First-principles data

Crystal	Symmetry	System	Theory	Remark	Largest atomic spin magnetic moment [μ_B]
CuC4N2H4Cl2	-	nanosheet	DFT-LDA	-	0.494
ilmenite-type MnNaCl3	-	-	HSE06 hybrid DFT	-	4.590
lithium thallium titanium chloride (LiTl2TiCl6)	P-3m1, trigonal	(10-10) surface plane, 17.8-Å-thick slab	MS-PBEl	-	0.892
SnGe2C	P-6m2	neutral C interstitial, 32-atom cell	HISS	doubtful	0.291
BaMnPtO6	P312	(11-20) surface, 7.7 Å film	r2SCAN meta-GGA	-	2.568
Na2AuCoO4	Amm2	(010) surface, 5.4 Å film	r2SCAN meta-GGA	not the ground state	1.626
Ta2VPd9 intermetallic	P4/mmm, tetragonal	-	HSE06 hybrid DFT	not the ground state	2.499
RhCs2F4Cl2(100)	I4/mmm, tetragonal	6.9-Å-thick slab	r2SCAN+D3(BJ)-ATM	-	0.655